{"compound": "K2HF", "space_group": "R-3m", "method": "r2SCAN with spin–orbit coupling", "VB spin splitting [meV]": 0.00, "valence-band spin-splitting constant [eV Å]": 0.00, "magnitude of the conduction-band spin splitting [meV]": 0.00, "SOC-induced spin-splitting parameter α (conduction band) [eV Å]": 0.00}
{"compound": "La2ONCl", "space_group": "C2/m", "method": "r2SCAN with spin–orbit coupling", "VB spin splitting [meV]": 0.00, "valence-band spin-splitting constant [eV Å]": 0.00, "magnitude of the conduction-band spin splitting [meV]": 0.00, "SOC-induced spin-splitting parameter α (conduction band) [eV Å]": 0.00}
{"compound": "VAsO4", "space_group": "Pnna", "method": "r2SCAN with spin–orbit coupling", "VB spin splitting [meV]": 0.00, "valence-band spin-splitting constant [eV Å]": 0.00, "magnitude of the conduction-band spin splitting [meV]": 0.00, "SOC-induced spin-splitting parameter α (conduction band) [eV Å]": 0.00}
{"compound": "NaPdPSe4", "space_group": "I4/mcm", "method": "r2SCAN with spin–orbit coupling", "VB spin splitting [meV]": 0.00, "valence-band spin-splitting constant [eV Å]": 0.00, "magnitude of the conduction-band spin splitting [meV]": 0.00, "SOC-induced spin-splitting parameter α (conduction band) [eV Å]": 0.00}
{"compound": "C9H11BrN2O3", "space_group": "P-1", "method": "r2SCAN with spin–orbit coupling", "VB spin splitting [meV]": 0.00, "valence-band spin-splitting constant [eV Å]": 0.00, "magnitude of the conduction-band spin splitting [meV]": 0.00, "SOC-induced spin-splitting parameter α (conduction band) [eV Å]": 0.00}
{"compound": "Y3Sc2Ga3O12", "space_group": "Ia-3d", "method": "r2SCAN with spin–orbit coupling", "VB spin splitting [meV]": 0.00, "valence-band spin-splitting constant [eV Å]": 0.00, "magnitude of the conduction-band spin splitting [meV]": 0.00, "SOC-induced spin-splitting parameter α (conduction band) [eV Å]": 0.00}
{"compound": "Ca2AtBr3", "space_group": "R-3m", "method": "r2SCAN with spin–orbit coupling", "VB spin splitting [meV]": 0.00, "valence-band spin-splitting constant [eV Å]": 0.00, "magnitude of the conduction-band spin splitting [meV]": 0.00, "SOC-induced spin-splitting parameter α (conduction band) [eV Å]": 0.00}
{"compound": "CaMoON2", "space_group": "P1", "method": "r2SCAN with spin–orbit coupling", "VB spin splitting [meV]": 0.00, "magnitude of the conduction-band spin splitting [meV]": 7}
{"compound": "Th3MoN6", "space_group": "Cmc21", "method": "r2SCAN with spin–orbit coupling", "VB spin splitting [meV]": 36, "magnitude of the conduction-band spin splitting [meV]": 0.00}
{"compound": "Sr2SnSe4", "space_group": "P21/m", "method": "r2SCAN with spin–orbit coupling", "VB spin splitting [meV]": 0.00, "valence-band spin-splitting constant [eV Å]": 0.00, "magnitude of the conduction-band spin splitting [meV]": 0.00, "SOC-induced spin-splitting parameter α (conduction band) [eV Å]": 0.00}
{"compound": "HfSn(PO4)2", "space_group": "C2/m", "method": "r2SCAN with spin–orbit coupling", "VB spin splitting [meV]": 0.00, "valence-band spin-splitting constant [eV Å]": 0.00, "magnitude of the conduction-band spin splitting [meV]": 0.00, "SOC-induced spin-splitting parameter α (conduction band) [eV Å]": 0.00}
{"compound": "ZnB9N", "space_group": "R-3m", "method": "r2SCAN with spin–orbit coupling", "VB spin splitting [meV]": 0.00, "valence-band spin-splitting constant [eV Å]": 0.00, "magnitude of the conduction-band spin splitting [meV]": 0.00, "SOC-induced spin-splitting parameter α (conduction band) [eV Å]": 0.00}